Calculated properties

Calculations on Ga on In's site with added H near the interface of amorphous HfO2 on amorphous In2O3 (3.1 Å into the amorphous In2O3 from interface 1) with TASK (remark: one site in one model; shallow levels aren't counted) yield an equilibrium trap charge state with EF at Ev of a-In2O3 of 3 e and a stable charge state at the CBM of amorphous In2O3 of 1 e.